MnTe (P63/mmc) was studied in PBEsol (remark: doubtful), where its density of states within about 0.2 eV of the Fermi energy equals 0.452 states/eV per atom.

Within SevenNet-0 (machine-learned potential), Ba2BiNbO6 (P-1) is found to have an arithmetic mean of the Voigt and Reuss shear moduli of 39.23 GPa, a Young's modulus E in the Hill approximation of 106.4 GPa, a Poisson's ratio νH in the Hill approximation of 0.356, a polycrystalline longitudinal sound velocity of 5.061 km/s, a transverse elastic wave velocity in the polycrystal of 2.393 km/s and an elastic Debye temperature θD of 316.2 K.

Within QSGW, BaAl2TiO6 (R32) is found to have a computed minimum direct energy gap of 4.291 eV.

Within rVV10, In3Te4 (R-3m) (+1.6% uniaxial strain parallel to [1-100]) is found to have a density of states within about 0.2 eV of the Fermi energy of 0.276 states/eV per atom, a strain energy of 1.263 meV/atom and a stress along the uniaxial loading direction (positive for tension) of 0.751 GPa.

PdSiSe3 (C2/m) was studied in evGW0@r2SCAN, where its computed minimum direct energy gap equals 2.428 eV.

Within r2SCAN, Ti2MoGe2Si4 (C222) is found to have a formation energy per atom of -0.42 eV/atom.

Within HLE17, V2CoIrSi2 (P-4m2) (constrained to the Nb2CoIrSi2 lattice) is found to have a mh* (harmonic average over directions) of 0.562 mₑ.

Ag4CuAuTa2Te8 (I-4m2) was studied in PET-OMat-S (machine-learned potential), where its arithmetic mean of the Voigt and Reuss shear moduli equals 9.03 GPa, its Young's modulus E in the Hill approximation equals 23.73 GPa, its elastic modulus C11 equals 27.69 GPa, its elastic modulus C12 equals 20.82 GPa, its elastic modulus C13 equals 12.93 GPa and its elastic modulus C33 equals 42.76 GPa.

Cs2CuIrCl6 (Fm-3m) was studied in WC, where its computed minimum direct energy gap equals 0.191 eV.

Li2PbGeS3Se (Cc) was studied in WC, where its electron band mass equals 0.37 mₑ.

AgCo (P4/mmm) was studied in PBEsol+SOC, where its density of states within about 0.2 eV of the Fermi energy equals 1.262 states/eV per atom, its largest single-site spin moment (m_max) equals 1.746 μ_B and its maximum on-site orbital magnetic moment (absolute value) equals 0.120 μ_B.

Pd3Al2Sn3 (R-3m) was studied in PET-OMAD-S (machine-learned potential), where its arithmetic mean of the Voigt and Reuss shear moduli equals 32.60 GPa, its Young's modulus E in the Hill approximation equals 88.13 GPa, its elastic modulus C11 equals 113.4 GPa, its elastic modulus C12 equals 71.47 GPa, its elastic modulus C13 equals 95.15 GPa and its elastic modulus C33 equals 203.4 GPa.

Within PBEsol, H8Mn3P2O12 (P21/c) (remark: not the ground state) is found to have an elastic Debye temperature θD of 497.6 K.

FeAl5 (P-62m) (FM ordering) was studied in WC, where its density of states within about 0.4 eV of the Fermi energy equals 0.495 states/eV per atom, its largest single-site spin moment (m_max) equals 0.001 μ_B and its spin polarisation near the Fermi level equals 7.08 %.

Within r2SCAN, ErCuO3 (R-3c) (remark: not the ground state) is found to have a volume of 10.5 Å^3/atom.

Within PBEsol+DMFT, RuCo6 (C2/m) (+1% (100) biaxial strain) is found to have a largest lasting magnetic moment of any d shell in the paramagnetic regime of 0.632 μ_B, a largest instantaneous d-shell moment m_inst of 1.592 μ_B and a QP mass enhancement of 1.921.